{"formula": "elementary step SiCl2N(C(CH3)(NCH3))(CH3)* → SiClN(C(CH3)(NCH3))(CH3)* + Cl* on the nickel-terminated (100) surface of δ-Ni2Si (lattice parameters b < a < c)", "xc": "harmonic transition-state theory on RPBE//rev-vdW-DF2", "log10(k_f/s⁻¹) at 200 °C": 4.2, "log10(k_f/s⁻¹) at 300 °C": 5.5, "log10(k_f/s⁻¹) at 400 °C": 6.5, "base-10 logarithm of the per-site reverse rate constant in s⁻¹ at 300 °C and unit coverages": 2.3}
{"formula": "reaction NH2* → NH* + H* on Mo(110) precovered with 7.1 NH per nm²", "case": "surface cell area 1.12 nm²", "xc": "harmonic transition-state theory on rev-vdW-DF2", "remark": "this method missed its lab check on clean surfaces' barriers; the layer has a lower arrangement that the search missed; the barrier may be too high, as the path starts above the reactants' lowest state; the layer rearranges into a lower form than its reference; the search may have missed a lower arrangement of the layer", "log10(k_f/s⁻¹) at 200 °C": 8.5, "log10(k_f/s⁻¹) at 300 °C": 9.3, "log10(k_f/s⁻¹) at 400 °C": 9.9}
{"formula": "dissociation of adsorbed cyclo[CH(SiCl2)CHCHCHCH] into adsorbed Cp and SiCl2 on the Si-terminated (10-11) surface of hexagonal MoSi2", "xc": "harmonic transition-state theory on r2SCAN+rVV10//rev-vdW-DF2", "remark": "the same calculation in rev-vdW-DF2 missed its lab check on barriers", "log10(k_f/s⁻¹) at 200 °C": 1.4, "log10(k_f/s⁻¹) at 300 °C": 3.6, "log10(k_f/s⁻¹) at 400 °C": 5.1, "base-10 logarithm of the per-site reverse rate constant in s⁻¹ at 300 °C and unit coverages": 6.0}
{"formula": "the reaction CH2CNC* → CH2C* + CN* on Ru(0001)", "xc": "harmonic transition-state theory on rev-vdW-DF2", "remark": "this method missed its lab check on barriers", "log10(k_f/s⁻¹) at 200 °C": 9.0, "log10(k_f/s⁻¹) at 300 °C": 9.8, "log10(k_f/s⁻¹) at 400 °C": 10.4, "base-10 logarithm of the per-site reverse rate constant in s⁻¹ at 300 °C and unit coverages": 2.2}
{"formula": "the reaction CCCC* → 2 C2* on Si-terminated Mo3Si(110)", "xc": "harmonic transition-state theory on rev-vdW-DF2", "remark": "this method missed its lab check on barriers", "log10(k_f/s⁻¹) at 200 °C": 2.7, "log10(k_f/s⁻¹) at 300 °C": 4.6, "log10(k_f/s⁻¹) at 400 °C": 5.9, "base-10 logarithm of the per-site reverse rate constant in s⁻¹ at 300 °C and unit coverages": 3.0}
{"formula": "the reaction C2H2* → CHC* + H* on Si-terminated MnP-type RhSi(011) (axes b < a < c)", "xc": "harmonic transition-state theory on rev-vdW-DF2", "remark": "this method missed its lab check on barriers", "log10(k_f/s⁻¹) at 200 °C": 1.0, "log10(k_f/s⁻¹) at 300 °C": 3.2, "log10(k_f/s⁻¹) at 400 °C": 4.7, "base-10 logarithm of the per-site reverse rate constant in s⁻¹ at 300 °C and unit coverages": 8.4, "log10 of the reaction probability per incident gas molecule at 300 °C": 0.0}
{"formula": "the reaction CH2C* → CHC* + H* on Rh(111) precovered with 6.0 CO per nm²", "case": "1.01 nm² cell", "xc": "harmonic transition-state theory on rev-vdW-DF2", "remark": "this method missed its lab check on clean surfaces' barriers", "log10(k_f/s⁻¹) at 200 °C": 0.2, "log10(k_f/s⁻¹) at 300 °C": 2.5, "log10(k_f/s⁻¹) at 400 °C": 4.1, "base-10 logarithm of the per-site reverse rate constant in s⁻¹ at 300 °C and unit coverages": 6.0}
{"formula": "CHNH2* dissociation into NH2* and CH* on the Al/Ir-terminated IrAl(110) surface", "xc": "harmonic transition-state theory on optB88-vdW//rev-vdW-DF2", "remark": "the same calculation in rev-vdW-DF2 missed its lab check on barriers", "log10(k_f/s⁻¹) at 200 °C": 2.7, "log10(k_f/s⁻¹) at 300 °C": 4.6, "log10(k_f/s⁻¹) at 400 °C": 5.9, "base-10 logarithm of the per-site reverse rate constant in s⁻¹ at 300 °C and unit coverages": 6.7}
{"formula": "H abstraction from adsorbed SiH2OC(CF3)(CHC(CF3)(O)), giving SiHOC(CF3)(CHC(CF3)(O))* + H*, on Cu(111)", "xc": "harmonic transition-state theory on optB88-vdW//rev-vdW-DF2", "remark": "the same calculation in rev-vdW-DF2 missed its lab check on barriers", "log10(k_f/s⁻¹) at 200 °C": 8.3, "log10(k_f/s⁻¹) at 300 °C": 9.0, "log10(k_f/s⁻¹) at 400 °C": 9.5, "base-10 logarithm of the per-site reverse rate constant in s⁻¹ at 300 °C and unit coverages": 11.2}
{"formula": "I loss from SiI2CH3* to give SiICH3* and I* on the Si-terminated (210) facet of TiSi (axis convention b < c < a)", "xc": "harmonic transition-state theory on RPBE//rev-vdW-DF2", "log10(k_f/s⁻¹) at 200 °C": 12.2, "log10(k_f/s⁻¹) at 300 °C": 12.3, "log10(k_f/s⁻¹) at 400 °C": 12.4, "base-10 logarithm of the per-site reverse rate constant in s⁻¹ at 300 °C and unit coverages": 12.3}
{"formula": "the reaction Ru(dmbd)* → Ru(CH3C(CH2)C(CH2)CH2)* + H* on Al-terminated RuAl(100)", "case": "dmbd: 2,3-dimethylbutadiene", "xc": "harmonic transition-state theory on RPBE//rev-vdW-DF2", "remark": "the barrier may be too low, as DFT didn't follow the whole path", "log10(k_f/s⁻¹) at 200 °C": 3.6, "log10(k_f/s⁻¹) at 300 °C": 5.2, "log10(k_f/s⁻¹) at 400 °C": 6.3, "base-10 logarithm of the per-site reverse rate constant in s⁻¹ at 300 °C and unit coverages": 9.2}
{"formula": "SiH2I2* → SiHI2* + H* on the Si-terminated NbSi2(10-12) surface", "xc": "harmonic transition-state theory on optB88-vdW//rev-vdW-DF2", "remark": "the same calculation in rev-vdW-DF2 missed its lab check on barriers; an adsorbate has partly split; it probably has a faster way to split; no saddle, as the path falls straight to the products; further bonds break past the saddle", "log10(k_f/s⁻¹) at 200 °C": 10.0, "log10(k_f/s⁻¹) at 300 °C": 10.5, "log10(k_f/s⁻¹) at 400 °C": 10.9}
{"formula": "dissociation of adsorbed SiN into adsorbed N and Si on Ir(211)", "xc": "harmonic transition-state theory on optB88-vdW//rev-vdW-DF2", "remark": "the same calculation in rev-vdW-DF2 missed its lab check on barriers", "log10(k_f/s⁻¹) at 200 °C": 5.3, "log10(k_f/s⁻¹) at 300 °C": 6.7, "log10(k_f/s⁻¹) at 400 °C": 7.7, "base-10 logarithm of the per-site reverse rate constant in s⁻¹ at 300 °C and unit coverages": 1.5}
{"formula": "SiH2I2* → SiH2I* + I* on the Si-terminated NiSi2(111) surface", "xc": "harmonic transition-state theory on r2SCAN+rVV10//rev-vdW-DF2", "remark": "the same calculation in rev-vdW-DF2 missed its lab check on barriers", "log10(k_f/s⁻¹) at 200 °C": 9.5, "log10(k_f/s⁻¹) at 300 °C": 10.0, "log10(k_f/s⁻¹) at 400 °C": 10.4, "base-10 logarithm of the per-site reverse rate constant in s⁻¹ at 300 °C and unit coverages": -0.9, "log10 of the reaction probability per incident gas molecule at 300 °C": -2.4}
{"formula": "N2H4 + I → NH2NH + HI reaction with all species adsorbed on N/Ti-terminated TiN(100)", "xc": "harmonic transition-state theory on RPBE//rev-vdW-DF2", "remark": "a lower minimum lies just before the saddle", "log10 of the forward rate constant in s⁻¹ at 200 °C, per site at unit coverages": -1.6, "log10 of the forward rate constant in s⁻¹ at 300 °C, per site at unit coverages": 1.1, "log10 of the forward rate constant in s⁻¹ at 400 °C, per site at unit coverages": 3.0}
{"formula": "the reaction SiH3SiH* → SiH3* + SiH* on Si-terminated IrSi(011) (axes b < a < c)", "xc": "harmonic transition-state theory on r2SCAN+rVV10//rev-vdW-DF2", "remark": "the same calculation in rev-vdW-DF2 missed its lab check on barriers", "log10(k_f/s⁻¹) at 200 °C": 6.8, "log10(k_f/s⁻¹) at 300 °C": 7.8, "log10(k_f/s⁻¹) at 400 °C": 8.5, "base-10 logarithm of the per-site reverse rate constant in s⁻¹ at 300 °C and unit coverages": -0.9}
{"formula": "the reaction Ta(CH3O)(NH)* → Ta(NH)* + CH3O* on N-terminated ε-TaN(10-11)", "xc": "harmonic transition-state theory on rev-vdW-DF2", "remark": "this method missed its lab check on barriers", "log10(k_f/s⁻¹) at 200 °C": 2.1, "log10(k_f/s⁻¹) at 300 °C": 3.8, "log10(k_f/s⁻¹) at 400 °C": 5.1, "base-10 logarithm of the per-site reverse rate constant in s⁻¹ at 300 °C and unit coverages": 6.7}
{"formula": "loss of one N atom from adsorbed CCN to the Co/Si-terminated CoSi(100) surface, leaving C2* and N*", "xc": "harmonic transition-state theory on RPBE//rev-vdW-DF2", "log10(k_f/s⁻¹) at 200 °C": -4.5, "log10(k_f/s⁻¹) at 300 °C": -1.6, "log10(k_f/s⁻¹) at 400 °C": 0.5, "base-10 logarithm of the per-site reverse rate constant in s⁻¹ at 300 °C and unit coverages": 4.0}
{"formula": "HCOOH* → HCO* + OH* on W(110)", "xc": "harmonic transition-state theory on r2SCAN+rVV10//rev-vdW-DF2", "remark": "the same calculation in rev-vdW-DF2 missed its lab check on barriers", "log10(k_f/s⁻¹) at 200 °C": 10.8, "log10(k_f/s⁻¹) at 300 °C": 11.3, "log10(k_f/s⁻¹) at 400 °C": 11.6, "base-10 logarithm of the per-site reverse rate constant in s⁻¹ at 300 °C and unit coverages": -4.2, "log10 of the reaction probability per incident gas molecule at 300 °C": 0.0}
{"formula": "reaction Co(acac)* → Co(CH3C(O)CHC(CH2)O)* + H* on Al/Co-terminated CoAl(110)", "case": "acac: acetylacetonate", "xc": "harmonic transition-state theory on RPBE//rev-vdW-DF2", "remark": "the program warned about an electronic state", "log10(k_f/s⁻¹) at 200 °C": 10.0, "log10(k_f/s⁻¹) at 300 °C": 10.7, "log10(k_f/s⁻¹) at 400 °C": 11.1, "base-10 logarithm of the per-site reverse rate constant in s⁻¹ at 300 °C and unit coverages": 4.6}
{"formula": "AlH(CH3)2I* → Al(CH3)2I* + H* on the Al-terminated Al3Ti(110) surface", "xc": "harmonic transition-state theory on RPBE//rev-vdW-DF2", "remark": "a bond is so stretched that an adsorbate may be little more than its pieces", "log10(k_f/s⁻¹) at 200 °C": 11.2, "log10(k_f/s⁻¹) at 300 °C": 11.4, "log10(k_f/s⁻¹) at 400 °C": 11.5}
{"formula": "MoO2(HBr)(NH)* → MoO2(NH)* + HBr* on the Mo/N-terminated β-Mo2N(001) surface", "xc": "harmonic transition-state theory on RPBE//rev-vdW-DF2", "remark": "only an estimate, as no saddle converged", "log10(k_f/s⁻¹) at 200 °C": 7.0, "log10(k_f/s⁻¹) at 300 °C": 8.1, "log10(k_f/s⁻¹) at 400 °C": 8.9, "base-10 logarithm of the per-site reverse rate constant in s⁻¹ at 300 °C and unit coverages": 7.8}
{"formula": "loss of one H atom from adsorbed SiHF to the Si/Ti-terminated Ti5Si3(0001) surface, leaving SiF* and H*", "xc": "harmonic transition-state theory on RPBE//rev-vdW-DF2", "remark": "the program warned about an electronic state; the barrier may be too low, as DFT didn't follow the whole path", "log10(k_f/s⁻¹) at 200 °C": 4.6, "log10(k_f/s⁻¹) at 300 °C": 6.1, "log10(k_f/s⁻¹) at 400 °C": 7.1}
{"formula": "decomposition AlHBr* → AlH* + Br* over Al-terminated γ-TiAl(110)", "xc": "harmonic transition-state theory on RPBE//rev-vdW-DF2", "log10(k_f/s⁻¹) at 200 °C": 10.0, "log10(k_f/s⁻¹) at 300 °C": 10.5, "log10(k_f/s⁻¹) at 400 °C": 10.9, "base-10 logarithm of the per-site reverse rate constant in s⁻¹ at 300 °C and unit coverages": 11.7}
{"formula": "reaction Al(CH3CH(CH2)CH3)2(Cp)* → Al(CH3CH(CH2)CH3)2* + (Cp)* on Al-terminated Al3Ta(110)", "xc": "harmonic transition-state theory on optB88-vdW//rev-vdW-DF2", "remark": "the same calculation in rev-vdW-DF2 missed its lab check on barriers; the barrier may be too low, as DFT didn't follow the whole path", "log10(k_f/s⁻¹) at 200 °C": 11.4, "log10(k_f/s⁻¹) at 300 °C": 11.7, "log10(k_f/s⁻¹) at 400 °C": 11.9, "base-10 logarithm of the per-site reverse rate constant in s⁻¹ at 300 °C and unit coverages": 4.6, "log10 of the reaction probability per incident gas molecule at 300 °C": 0.0}
{"formula": "reaction SiH4* + Cl* → SiH3* + HCl* on Si-terminated C54-TiSi2(111) precovered with 7.3 Cl per nm²", "case": "surface cell area 1.36 nm²", "xc": "harmonic transition-state theory on RPBE//rev-vdW-DF2", "remark": "the surface itself rearranges; the layer rearranges into a lower form than its reference; an adsorbed state may be short-lived; the layer has a lower arrangement that the search missed; the layer rearranges into a higher form than its reference, and a lower one may exist; may include a further rebuilding of the surface; a lower path may have been missed", "log10 of the forward rate constant in s⁻¹ at 200 °C, per site at unit coverages": -8.4, "log10 of the forward rate constant in s⁻¹ at 300 °C, per site at unit coverages": -5.1, "log10 of the forward rate constant in s⁻¹ at 400 °C, per site at unit coverages": -2.8, "base-10 logarithm of the per-site reverse rate constant in s⁻¹ at 300 °C and unit coverages": -4.1}
{"formula": "CH2NCH(ads) → CH2(ads) + HCN(ads) on NiSi(010) (Ni–Si termination, axis order b < a < c)", "xc": "harmonic transition-state theory on RPBE//rev-vdW-DF2", "log10(k_f/s⁻¹) at 200 °C": 2.0, "log10(k_f/s⁻¹) at 300 °C": 4.1, "log10(k_f/s⁻¹) at 400 °C": 5.6, "base-10 logarithm of the per-site reverse rate constant in s⁻¹ at 300 °C and unit coverages": -0.8}
{"formula": "SiHCl2* → SiHCl* + Cl* on the Si-terminated Mo5Si3(110) surface", "xc": "harmonic transition-state theory on optB88-vdW//rev-vdW-DF2", "remark": "the same calculation in rev-vdW-DF2 missed its lab check on barriers", "log10(k_f/s⁻¹) at 200 °C": 3.9, "log10(k_f/s⁻¹) at 300 °C": 5.5, "log10(k_f/s⁻¹) at 400 °C": 6.6, "base-10 logarithm of the per-site reverse rate constant in s⁻¹ at 300 °C and unit coverages": 3.2}